First-principles data

amorphous Ti0.50Si0.50 contact on Si (wide sample 10) with C in place of the Si atom at site 10 in the film (adjacent to 4 Ti and 3 Si) | a tunnelling model on r²SCAN (VASP, relaxed) | log10 of the specific contact resistivity in Ω·cm² -9.10
atom of boron neighbouring 2 Co in a cavity of the amorphous Co0.50Si0.50 overlayer contacting the Si substrate (site 1 of sample 4) | a tunnelling model on r²SCAN (VASP, relaxed) | log10 of the specific contact resistivity in Ω·cm² -9.18
amorphous Ti0.50Si0.50 contact on Si (wide sample 4) with Se in place of the Si atom at site 5 in the film (adjacent to 6 Ti and 2 Si) | a tunnelling model on r²SCAN (VASP, relaxed, force limit: 0.01) | log10 of the specific contact resistivity in Ω·cm² -9.32
substitutional P on Si site 1 (1 Ge and 3 Si neighbors) in layer 5 of the a-Ti0.33(Si,Ge)0.67/Si0.5Ge0.5 interface (sample 4) | a tunnelling model on HSE06 (our DFT code, unrelaxed) | log10 of the specific contact resistivity in Ω·cm² -9.53
B substituting for Si in atomic layer 2 of the interface between amorphous Ti0.50Si0.50 and Si (site 2, coordinated by 1 Ti and 3 Si, sample 16) | a tunnelling model on HSE06 + spin-orbit coupling | log10 of the specific contact resistivity in Ω·cm² -8.92
substitutional In on Si site 4 of plane 2, with 4 Si nearest neighbors, in sample 3 of an amorphous Ti0.33Si0.67 contact to Si | a tunnelling model on r²SCAN (VASP, relaxed, force limit: 0.01, spin orbit: False) | log10 of the specific contact resistivity in Ω·cm² -9.27
sulfur dopant replacing germanium at site 8 of atomic plane 5 (coordinated by 1 Ge and 3 Si) at the interface between Si0.5Ge0.5 and amorphous Ti0.50(Si,Ge)0.50, wide sample 3 | a tunnelling model on HSE06 + spin-orbit coupling | log10 of the specific contact resistivity in Ω·cm² -9.29
wide sample 6 of the contact of amorphous Ti0.50Si0.50 on silicon with Si replaced by Sn at plane 4, site 6 (4 Si neighbours) | a tunnelling model on r²SCAN (VASP, relaxed) | log10 of the specific contact resistivity in Ω·cm² -9.16
As substituting for Si in atomic layer 1 of the interface between amorphous Ti0.50Si0.50 and Si (site 3, coordinated by 4 Ti and 2 Si, sample 14) | a tunnelling model on HSE06 + spin-orbit coupling | log10 of the specific contact resistivity in Ω·cm² -9.16
Sb for Si in plane 3 (site 3, with 4 Si as neighbours) at a contact of amorphous Ni0.50Si0.50 on Si, sample 4 | a tunnelling model on r²SCAN (VASP, relaxed) | log10 of the specific contact resistivity in Ω·cm² -9.39
Ga impurity occupying Si site 8 in the amorphous Ti0.50Si0.50 contact film on Si (sample 15, neighbouring atoms: 7 Ti and 2 Si) | a tunnelling model on r²SCAN (our DFT code, on VASP's structure) | log10 of the specific contact resistivity in Ω·cm² -8.96
substitutional B on Si site 4 (2 Ti and 3 Si neighbors) in layer 2 of the a-Ti0.50(Si,Ge)0.50/Si0.5Ge0.5 interface (sample 13) | a tunnelling model on r²SCAN (VASP, relaxed) | log10 of the specific contact resistivity in Ω·cm² -9.07
antimony dopant replacing germanium at site 4 of atomic plane 4 (coordinated by 1 Ge and 3 Si) at the interface between Si0.5Ge0.5 and amorphous Ti0.50(Si,Ge)0.50, sample 9 | a tunnelling model on r²SCAN (VASP, relaxed, spin orbit: False) | log10 of the specific contact resistivity in Ω·cm² -9.51
Sb for Si in plane 2 (site 4, with 2 Ti and 3 Si as neighbours) at a contact of amorphous Ti0.50Si0.50 on Si, sample 23 | a tunnelling model on r²SCAN (VASP, relaxed) | log10 of the specific contact resistivity in Ω·cm² -9.34
amorphous Ti0.50Si0.50 contact on Si (wide sample 9) with S in place of the Si atom at site 8 in the film (adjacent to 5 Ti and 3 Si) | a tunnelling model on r²SCAN (VASP, relaxed) | log10 of the specific contact resistivity in Ω·cm² -9.13
sample 11 of the a-Ti0.50(Si,Ge)0.50/Si0.5Ge0.5 contact stack with As-for-Ge substitution in the amorphous layer (site 3, local environment: 1 Ti, 3 Ge) | a tunnelling model on HSE06 + spin-orbit coupling | log10 of the specific contact resistivity in Ω·cm² -8.54